DFT results

crystal, case, method, remark, result
amorphous phase of InGaZnO4 (3 K/ps quench), "O atom (neighbours Ga at 1.79 Å (which has 3 O), In at 2.11 Å (5 O), In at 2.29 Å (5 O); 2.33 Å from the defect) at an O vacancy holding one H (charge +1; as H on metal; the missing O was bonded to 2 In, 1 Ga and 1 Zn; nearest metals Ga at 1.6 Å, Zn at 2.0 Å, In at 2.2 Å, In at 2.6 Å and Zn at 3.3 Å)", LAK on r2SCAN geometries, "such values missed their lab check; a learned potential made the glass; the sign means little, as η is near 1", quadrupole coupling C_Q of ¹⁷O -3.82 MHz; field-gradient asymmetry η 0.99
a-InGaO (In:Ga = 1:5), "O atom (bonded to 3 Ga; 3.42 Å from the defect) at interstitial H (charge -1; as a hydroxyl; nearest metals Ga at 2.6 Å, Ga at 2.6 Å, Ga at 2.7 Å, Ga at 2.8 Å and Ga at 2.8 Å)", HSE06 on r2SCAN geometries, "such values missed their lab check; a learned potential made the glass; metals trap two of the electrons, and in HSE06 such forms are almost never as stable as charge +1; includes a lasting rearrangement of the glass", quadrupole coupling C_Q of ¹⁷O 4.70 MHz
a-GaZnO (Ga:Zn = 5:1), "O atom (bonded to 3 Ga; 2.34 Å from the defect) at an O vacancy (charge +2; the missing O was bonded to 3 Ga and 1 Zn; nearest metals Ga at 2.1 Å, Ga at 2.3 Å, Ga at 2.8 Å, Zn at 2.9 Å and Ga at 3.1 Å)", r²SCAN, such values missed their lab check; a learned potential made the glass; includes a lasting rearrangement of the glass, quadrupole coupling C_Q of ¹⁷O 5.80 MHz; field-gradient asymmetry η 0.53
"In-Ga-Zn oxide (amorphous, 4:1:1 metal atomic ratio)", "O atom (bonded to 3 In; 2.20 Å from the defect) at an O vacancy holding one H (charge +1; as H on metal; the missing O was bonded to 4 In; nearest metals In at 2.0 Å, In at 2.1 Å, In at 2.2 Å, In at 2.8 Å and In at 3.7 Å)", r²SCAN, such values missed their lab check; a learned potential made the glass, quadrupole coupling C_Q of ¹⁷O 5.34 MHz; field-gradient asymmetry η 0.46